Calculated properties

| crystal | case | theory | remark | length of the new O-Ge bond in the product [Å] | length of the new H-Ge bond in the product [Å] |
|---|---|---|---|---|---|
| 2×1-reconstructed clean Si(001) | reaction H2O(g) → OH* + H* (dissociative adsorption) at neighbouring atoms of two dimers in one row (bare Ge and bare Ge), 2.36 nm² surface cell | r²SCAN+rVV10 | a state with two lone dangling bonds may have a lower, spin-polarized form | 1.80 | 1.53 |